Computed values

Q: What does MACE-MPA-0 (machine-learned potential) give for triclinic ZrNa2Se3 in No. 2?
A: The G_VRH is 18.25 GPa, the VRH Young's modulus is 44.94 GPa, the frequency of the highest optical mode at Γ in the computed cell is 228.0 1/cm, the Poisson's ratio (Hill) is 0.231, the longitudinal wave speed c_L in a polycrystal is 3.552 km/s and the transverse acoustic velocity v_T in polycrystalline form is 2.100 km/s.

Q: What does DFT (LDA) give for cubic ZnMgRb2H6 in No. 225?
A: The theoretical electronic band gap is 0.0 eV.

Task: estimate the AM05 result for the (101) surface of SrCo2As2 in I4/mmm (7.5 Å film).
Answer: work function φ 3.8 eV

Task: estimate the DFT-PBE result for the β-Sn (110) surface in No. 141 (6.3 Å thick) (remark: doubtful).
Answer: electronic DOS in a window of about ±0.2 eV centered on the Fermi energy 1.022 states/eV per atom